NbFeSb(100) on a Pb$_{2}$ZrTiO$_{6}$(110) [perovskite (100)] substrate by r2SCAN+rVV10 → ideal work of separation 1.79 J m-2, shortest nearest-neighbor distance across the interface 1.97 angstrom, interface dipole Δ 0.758 eV
P4mm PbTiO3(100) on F-43m CdTe(110) by r2SCAN+rVV10 → ideal work of separation 0.339 J m-2, shortest nearest-neighbor distance across the interface 2.29 angstrom, interface dipole Δ -0.605 eV
Sc$_{5}$Ge$_{3}$(0001) on a Ta$_{2}$GaC(0001) substrate by r2SCAN+rVV10 → ideal work of separation 3.72 J m-2, shortest nearest-neighbor distance across the interface 2.68 angstrom, work function difference (film minus the substrate) -0.819 eV
Fm-3m Co2FeAl(111) on Fm-3m PtIn2(111) by r2SCAN+rVV10 → ideal work of separation 2.65 J m-2, shortest nearest-neighbor distance across the interface 2.49 angstrom, work function difference (film minus the substrate) -0.317 eV
CaSe(100) on a hexagonal MoTe$_{2}$(0001) substrate by r2SCAN+rVV10 → ideal work of separation 0.327 J m-2, shortest nearest-neighbor distance across the interface 3.77 angstrom, interface dipole Δ -0.235 eV
Al(100) on a BaNb$_{7}$O$_{9}$(001) substrate by r2SCAN+rVV10 → ideal work of separation 1.15 J m-2, shortest nearest-neighbor distance across the interface 1.95 angstrom, work function difference (film minus the substrate) 1.34 eV
Ir(001) on ZrO2(101) (tetragonal zirconia structure) by r2SCAN+rVV10 (remark: this method failed a lab check: a work of adhesion's change between two substrates) → ideal work of separation 1.65 J m-2, effective work of adhesion min(W$_{sep}$, 2γ_metal) 1.65 J m-2, θ$_{c}$ 122 deg
F-43m NbFeSb(100) on Pm-3m BaSnO3(100), fit 2 by r2SCAN+rVV10 → ideal work of separation 2.43 J m-2, shortest nearest-neighbor distance across the interface 1.95 angstrom, interface dipole Δ 0.0997 eV
Al(100) on a RbI(100) substrate by r2SCAN+rVV10 (remark: this method failed a lab check: work of separation) → ideal work of separation 0.243 J m-2
KNO$_{3}$(11-20) on an AgAlTe$_{2}$(101) substrate by r2SCAN+rVV10 → ideal work of separation 0.357 J m-2, shortest nearest-neighbor distance across the interface 1.86 angstrom, interface dipole Δ -1.49 eV
Pmmn Ag3Sn(001) on I-42d AgAlTe2(110) by r2SCAN+rVV10 (remark: this method failed a lab check: work of separation) → ideal work of separation 0.663 J m-2
Nb$_{2}$AlC(10-10) on a LaTe(100) substrate by r2SCAN+rVV10 → ideal work of separation 1.34 J m-2, shortest nearest-neighbor distance across the interface 2.72 angstrom, work function difference (film minus the substrate) 1.36 eV